| formula | system | functional | remark | result |
|---|---|---|---|---|
| solution-phase equilibrium [Ru(SO₄)₂(H₂O)₄]⁻ ⇄ [Ru(SO₄)₂(OH)(H₂O)₃]²⁻ + H⁺ (solvent: water) | ligand, in any protonation state: sulfate | LC-ωPBE-D3(BJ)/SMD//B3LYP-D4 with no outer waters and a literature proton hydration energy | the same calculation in ωB97M-V/SMD missed its lab check; the method's mean absolute error on like measurements is 4.1 log units | −log₁₀ K_a (T = 25 °C) 4.8 |
| the aqueous equilibrium [TeO(C6H4O2)(OH)3]⁻ ⇌ [TeO2(C6H4O2)(OH)2]²⁻ + H⁺ | ligand, in any protonation state: catecholate | PBE0-D3(BJ)/SMD//B3LYP-D4 with 12 explicit outer waters | the same calculation in ωB97M-V/SMD missed its lab check; the method's mean absolute error on like measurements is 2.2 log units | −log₁₀ K_a (T = 25 °C) 8.5 |
| aqueous-phase conversion of [Fe(C₃H₃O₄)(H₂O)₅]⁺ to [Fe(C₃H₂O₄)(H₂O)₄] with release of H₂O and H⁺ | ligand, in any protonation state: malonate | PBE0-D3(BJ)/SMD//B3LYP-D4 with no outer waters and a literature proton hydration energy | the same calculation in ωB97M-V/SMD missed its lab check; the method's mean absolute error on like measurements is 4.1 log units | −log₁₀ K_a (T = 25 °C) 2.6 |
| aqueous equilibrium [Sc(SO₄)(H₂O)₅]⁺ + H₂O ⇌ [Sc(SO₄)(OH)(H₂O)₅] + H⁺ | ligand, in any protonation state: sulfate | PBE0-D3(BJ)/SMD//B3LYP-D4 with 12 explicit outer waters | the same calculation in ωB97M-V/SMD missed its lab check; the method's mean absolute error on like measurements is 2.2 log units | −log₁₀ K_a (T = 25 °C) 7.0 |
| reaction [V(NH₃)(H₂O)₅]³⁺ ⇌ [V(NH₃)(OH)(H₂O)₄]²⁺ + H⁺ in aqueous solution | - | PBE0-D3(BJ)/SMD//B3LYP-D4 with 12 explicit outer waters | the same calculation in ωB97M-V/SMD missed its lab check; the method's mean absolute error on like measurements is 2.2 log units | −log₁₀ K_a (T = 25 °C) -0.8 |
| reaction [Co(C₆H₅N₃)(H₂O)₅]³⁺ ⇌ [Co(C₆H₅N₃)(OH)(H₂O)₄]²⁺ + H⁺ in aqueous solution | ligand, in any protonation state: benzotriazole | LC-ωPBE-D3(BJ)/SMD//B3LYP-D4 with no outer waters and a literature proton hydration energy | the same calculation in ωB97M-V/SMD missed its lab check; the method's mean absolute error on like measurements is 4.1 log units | −log₁₀ K_a (T = 25 °C) -2.2 |
| reaction [Ag(C₅H₇O₂)(H₂O)](aq) ⇌ [Ag(C₅H₇O₂)(OH)]⁻(aq) + H⁺(aq) | ligand, in any protonation state: acetylacetonate | PBE0-D3(BJ)/SMD//B3LYP-D4 with no outer waters and a literature proton hydration energy | the same calculation in ωB97M-V/SMD missed its lab check; the method's mean absolute error on like measurements is 4.1 log units | −log₁₀ K_a (T = 25 °C) 13.1 |
| the aqueous equilibrium [Ca(C4H4O6)(H2O)5] + H2O ⇌ [Ca(C4H4O6)(OH)(H2O)5]⁻ + H⁺ | ligand, in any protonation state: L-tartrate | PBE0-D3(BJ)/SMD//B3LYP-D4 with 12 explicit outer waters | the same calculation in ωB97M-V/SMD missed its lab check; the method's mean absolute error on like measurements is 2.2 log units | −log₁₀ K_a (T = 25 °C) 11.3 |
| reaction [Hg(C₂H₃O₂)(H₂O)₃]⁺(aq) ⇌ [Hg(C₂H₃O₂)(OH)(H₂O)₂](aq) + H⁺(aq) | ligand, in any protonation state: acetate | r2SCAN-D4/SMD//B3LYP-D4 with no outer waters and a literature proton hydration energy | the same calculation in ωB97M-V/SMD missed its lab check; the method's mean absolute error on like measurements is 4.0 log units | −log₁₀ K_a (T = 25 °C) -2.1 |
| reaction [Cd(C₂H₆O₇P₂)(H₂O)₄](aq) ⇌ [Cd(C₂H₅O₇P₂)(H₂O)₄]⁻(aq) + H⁺(aq) | ligand, in any protonation state: 1-hydroxyethane-1,1-diphosphonate | ωB97M-V/SMD//B3LYP-D4 with 12 explicit outer waters | this method missed its lab check; the method's mean absolute error on like measurements is 1.6 log units | −log₁₀ K_a (T = 25 °C) 5.5; ΔG° of reaction at 25 °C 31.2 kJ/mol |
| reaction [Co(C₂H₇NO)(H₂O)₄]³⁺ ⇌ [Co(C₂H₆NO)(H₂O)₄]²⁺ + H⁺ in aqueous solution | ligand, in any protonation state: ethanolamine | ωB97M-V/SMD//B3LYP-D4 with no outer waters and a literature proton hydration energy | this method missed its lab check; the method's mean absolute error on like measurements is 4.1 log units | −log₁₀ K_a (T = 25 °C) -6.0; ΔG° of reaction at 25 °C -34.5 kJ/mol |
| reaction [Ba(C₄H₄O₆)(H₂O)₆](aq) ⇌ [Ba(C₄H₄O₆)(OH)(H₂O)₅]⁻(aq) + H⁺(aq) | ligand, in any protonation state: L-tartrate | PBE0-D3(BJ)/SMD//B3LYP-D4 with no outer waters and a literature proton hydration energy | the same calculation in ωB97M-V/SMD missed its lab check; the method's mean absolute error on like measurements is 4.1 log units | −log₁₀ K_a (T = 25 °C) 17.8 |
| the aqueous equilibrium [Ce(H3SiO4)2(H2O)6]⁺ ⇌ [Ce(H3SiO4)2(OH)(H2O)4] + H2O + H⁺ | ligand, in any protonation state: silicate | r2SCAN-D4/SMD//B3LYP-D4 with no outer waters and a literature proton hydration energy | the same calculation in ωB97M-V/SMD missed its lab check; the method's mean absolute error on like measurements is 4.0 log units; Ce's f orbital was held fixed, which can move it by several kJ/mol | −log₁₀ K_a (T = 25 °C) 10.2 |
| solution-phase equilibrium [Mn(C₂H₅O₇P₂)(H₂O)₄]⁻ ⇄ [Mn(C₂H₄O₇P₂)(H₂O)₄]²⁻ + H⁺ (solvent: water) | ligand, in any protonation state: 1-hydroxyethane-1,1-diphosphonate | LC-ωPBE-D3(BJ)/SMD//B3LYP-D4 with no outer waters and a literature proton hydration energy | the same calculation in ωB97M-V/SMD missed its lab check; the method's mean absolute error on like measurements is 4.1 log units | −log₁₀ K_a (T = 25 °C) 10.8 |
| reaction [Ca(C₆H₄O₂)(H₂O)₆](aq) ⇌ [Ca(C₆H₄O₂)(OH)(H₂O)₅]⁻(aq) + H⁺(aq) | ligand, in any protonation state: catecholate | ωB97M-V/SMD//B3LYP-D4 with no outer waters and a literature proton hydration energy | this method missed its lab check; the method's mean absolute error on like measurements is 4.1 log units | −log₁₀ K_a (T = 25 °C) 15.4; ΔG° of reaction at 25 °C 87.7 kJ/mol |
| reaction [WO(H₂PO₄)₂(OH)₂(H₂O)](aq) ⇌ [WO₂(H₂PO₄)₂(OH)(H₂O)]⁻(aq) + H⁺(aq) | ligand, in any protonation state: phosphate | LC-ωPBE-D3(BJ)/SMD//B3LYP-D4 with no outer waters and a literature proton hydration energy | the same calculation in ωB97M-V/SMD missed its lab check; the method's mean absolute error on like measurements is 4.1 log units | −log₁₀ K_a (T = 25 °C) -3.4 |
| reaction [Cr(HSO₄)(H₂O)₅]²⁺ ⇌ [Cr(SO₄)(H₂O)₅]⁺ + H⁺ in aqueous solution | ligand, in any protonation state: sulfate | ωB97M-V/C-PCM//B3LYP-D4 with no outer waters and a literature proton hydration energy | the same calculation in ωB97M-V/SMD missed its lab check | −log₁₀ K_a (T = 25 °C) -14.9 |
| reaction [Y(C₅H₇O₂)(H₂O)₆]²⁺ ⇌ [Y(C₅H₇O₂)(OH)(H₂O)₅]⁺ + H⁺ in aqueous solution | ligand, in any protonation state: acetylacetonate | ωB97M-V/SMD//B3LYP-D4 with no outer waters and a literature proton hydration energy | this method missed its lab check; the method's mean absolute error on like measurements is 4.1 log units | −log₁₀ K_a (T = 25 °C) 8.5; ΔG° of reaction at 25 °C 48.7 kJ/mol |
| the aqueous equilibrium [Ba(C5H7O2)(H2O)7]⁺ + H2O ⇌ [Ba(C5H7O2)(OH)(H2O)7] + H⁺ | ligand, in any protonation state: acetylacetonate | ωB97M-V/SMD//B3LYP-D4 with no outer waters and a literature proton hydration energy | this method missed its lab check; the method's mean absolute error on like measurements is 4.1 log units | −log₁₀ K_a (T = 25 °C) 15.3; ΔG° of reaction at 25 °C 87.6 kJ/mol |
| the aqueous equilibrium [Cd(H3SiO4)(H2O)5]⁺ ⇌ [Cd(H3SiO4)(OH)(H2O)4] + H⁺ | ligand, in any protonation state: silicate | ωB97M-V/SMD//B3LYP-D4 with 12 explicit outer waters | this method missed its lab check; the method's mean absolute error on like measurements is 1.6 log units | −log₁₀ K_a (T = 25 °C) 9.2; ΔG° of reaction at 25 °C 52.5 kJ/mol |
| the aqueous equilibrium [Co(C5H7O2)(H2O)4]²⁺ ⇌ [Co(C5H7O2)(OH)(H2O)3]⁺ + H⁺ | ligand, in any protonation state: acetylacetonate | LC-ωPBE-D3(BJ)/SMD//B3LYP-D4 with no outer waters and a literature proton hydration energy | the same calculation in ωB97M-V/SMD missed its lab check; the method's mean absolute error on like measurements is 4.1 log units | −log₁₀ K_a (T = 25 °C) 1.2 |
| the aqueous equilibrium C4H6O5 ⇌ C4H5O5⁻ + H⁺ | ligand, in any protonation state: L-malate | ωB97M-V/SMD//B3LYP-D4 with 12 explicit outer waters | the method's mean absolute error on like measurements is 1.1 log units | −log₁₀ K_a (T = 25 °C) 5.4; ΔG° of reaction at 25 °C 30.9 kJ/mol |
| ionization equilibrium [TiO(H₃SiO₄)₂(H₂O)₂] + H₂O ⇌ H⁺ + [Ti(H₃SiO₄)₂(OH)₃(H₂O)]⁻ in water | ligand, in any protonation state: silicate | r2SCAN-D4/SMD//B3LYP-D4 with 12 explicit outer waters | the same calculation in ωB97M-V/SMD missed its lab check; the method's mean absolute error on like measurements is 2.6 log units | −log₁₀ K_a (T = 25 °C) 7.3 |
| the aqueous equilibrium [Ba(C2HO4)(H2O)7]⁺ + H2O ⇌ [Ba(C2O4)(H2O)8] + H⁺ | ligand, in any protonation state: oxalate | r2SCAN-D4/SMD//B3LYP-D4 with 12 explicit outer waters | the same calculation in ωB97M-V/SMD missed its lab check; the method's mean absolute error on like measurements is 2.6 log units | −log₁₀ K_a (T = 25 °C) 2.2 |